{"compound": "neutral N atom interacting with a neutral Os atom in vacuum", "system": "lowest state found, impact parameter b = 0, vs. E_cm", "method": "scalar-relativistic CCSD(T)", "remark": "not checked against measurements", "distance of closest approach (at 300 eV) [Å]": 0.663, "distance of closest approach (at 1000 eV) [Å]": 0.4635, "distance of closest approach (at 3000 eV) [Å]": 0.3129}
{"compound": "an isolated pair of neutral C and Hg atoms", "system": "lowest electronic state found, head-on collision, by centre-of-mass energy", "method": "scalar-relativistic r2SCAN", "remark": "not checked against measurements", "distance of closest approach (at 1 eV) [Å]": 1.647, "distance of closest approach (at 3 eV) [Å]": 1.531, "distance of closest approach (at 10 eV) [Å]": 1.340, "distance of closest approach (at 30 eV) [Å]": 1.124, "distance of closest approach (at 100 eV) [Å]": 0.875, "distance of closest approach (at 300 eV) [Å]": 0.666}
{"compound": "neutral I atom interacting with a neutral Hf atom in vacuum", "system": "lowest state found, impact parameter b = 0, vs. E_cm", "method": "scalar-relativistic Hartree-Fock", "remark": "not checked against measurements", "distance of closest approach (at 1000 eV) [Å]": 0.745, "distance of closest approach (at 3000 eV) [Å]": 0.549}
{"compound": "neutral Se atom interacting with a neutral In atom in vacuum", "system": "lowest state found, impact parameter b = 0, vs. E_cm", "method": "scalar-relativistic MP2", "remark": "not checked against measurements", "distance of closest approach (at 1 eV) [Å]": 1.863, "distance of closest approach (at 3 eV) [Å]": 1.785, "distance of closest approach (at 10 eV) [Å]": 1.621, "distance of closest approach (at 30 eV) [Å]": 1.404, "distance of closest approach (at 100 eV) [Å]": 1.135, "distance of closest approach (at 300 eV) [Å]": 0.904}
{"compound": "an isolated pair of neutral S and Ca atoms", "system": "lowest electronic state found, head-on collision, by centre-of-mass energy", "method": "scalar-relativistic r2SCAN", "remark": "not checked against measurements", "distance of closest approach (at 1 eV) [Å]": 1.723, "distance of closest approach (at 3 eV) [Å]": 1.652, "distance of closest approach (at 10 eV) [Å]": 1.484, "distance of closest approach (at 30 eV) [Å]": 1.227, "distance of closest approach (at 100 eV) [Å]": 0.952, "distance of closest approach (at 300 eV) [Å]": 0.700}
{"compound": "neutral Zn atom interacting with a neutral Ga atom in vacuum", "system": "lowest state found, impact parameter b = 0, vs. E_cm", "method": "scalar-relativistic Hartree-Fock", "remark": "not checked against measurements", "distance of closest approach (at 1000 eV) [Å]": 0.562, "distance of closest approach (at 3000 eV) [Å]": 0.3925}
{"compound": "neutral Tc atom interacting with a neutral Te atom in vacuum", "system": "lowest state found, impact parameter b = 0, vs. E_cm", "method": "scalar-relativistic ωB97M-V", "remark": "not checked against measurements", "distance of closest approach (at 1000 eV) [Å]": 0.709, "distance of closest approach (at 3000 eV) [Å]": 0.510}
{"compound": "an isolated pair of neutral K and V atoms", "system": "lowest electronic state found, head-on collision, by centre-of-mass energy", "method": "scalar-relativistic r2SCAN", "remark": "not checked against measurements; r2SCAN's free V atom has a configuration that isn't the lowest in CCSD(T)", "distance of closest approach (at 1 eV) [Å]": 2.107, "distance of closest approach (at 3 eV) [Å]": 1.819, "distance of closest approach (at 10 eV) [Å]": 1.516, "distance of closest approach (at 30 eV) [Å]": 1.242, "distance of closest approach (at 100 eV) [Å]": 0.940, "distance of closest approach (at 300 eV) [Å]": 0.709}
{"compound": "an isolated pair of neutral S and In atoms", "system": "lowest electronic state found, head-on collision, by centre-of-mass energy", "method": "scalar-relativistic r2SCAN", "remark": "not checked against measurements", "distance of closest approach (at 1000 eV) [Å]": 0.567, "distance of closest approach (at 3000 eV) [Å]": 0.3841}
{"compound": "neutral S atom interacting with a neutral Rb atom in vacuum", "system": "lowest state found, impact parameter b = 0, vs. E_cm", "method": "scalar-relativistic CCSD(T)", "remark": "not checked against measurements", "distance of closest approach (at 1000 eV) [Å]": 0.528, "distance of closest approach (at 3000 eV) [Å]": 0.3508}
{"compound": "an isolated pair of neutral F and Cu atoms", "system": "lowest electronic state found, head-on collision, by centre-of-mass energy", "method": "scalar-relativistic LDA", "remark": "not checked against measurements", "distance of closest approach (at 1000 eV) [Å]": 0.3979, "distance of closest approach (at 3000 eV) [Å]": 0.2559}
{"compound": "an isolated pair of neutral Zn and Cd atoms", "system": "lowest electronic state found, head-on collision, by centre-of-mass energy", "method": "scalar-relativistic LDA", "remark": "not checked against measurements", "distance of closest approach (at 1 eV) [Å]": 2.131, "distance of closest approach (at 3 eV) [Å]": 1.909, "distance of closest approach (at 10 eV) [Å]": 1.634, "distance of closest approach (at 30 eV) [Å]": 1.379, "distance of closest approach (at 100 eV) [Å]": 1.108, "distance of closest approach (at 300 eV) [Å]": 0.864}
{"compound": "an isolated pair of neutral Ge and Ag atoms", "system": "lowest electronic state found, head-on collision, by centre-of-mass energy", "method": "scalar-relativistic LDA", "remark": "not checked against measurements", "distance of closest approach (at 1 eV) [Å]": 1.798, "distance of closest approach (at 3 eV) [Å]": 1.715, "distance of closest approach (at 10 eV) [Å]": 1.553, "distance of closest approach (at 30 eV) [Å]": 1.351, "distance of closest approach (at 100 eV) [Å]": 1.105, "distance of closest approach (at 300 eV) [Å]": 0.875}
{"compound": "an isolated pair of neutral Ga atoms", "system": "lowest electronic state found, head-on collision, by centre-of-mass energy", "method": "scalar-relativistic PBE0", "remark": "not checked against measurements", "distance of closest approach (at 1000 eV) [Å]": 0.568, "distance of closest approach (at 3000 eV) [Å]": 0.3962}
{"compound": "neutral Zn atom interacting with a neutral La atom in vacuum", "system": "lowest state found, impact parameter b = 0, vs. E_cm", "method": "scalar-relativistic ωB97M-V", "remark": "not checked against measurements", "distance of closest approach (at 1000 eV) [Å]": 0.650, "distance of closest approach (at 3000 eV) [Å]": 0.4632}
{"compound": "neutral Rb atom interacting with a neutral Sr atom in vacuum", "system": "lowest state found, impact parameter b = 0, vs. E_cm", "method": "scalar-relativistic MP2", "remark": "not checked against measurements", "distance of closest approach (at 1000 eV) [Å]": 0.633, "distance of closest approach (at 3000 eV) [Å]": 0.4516}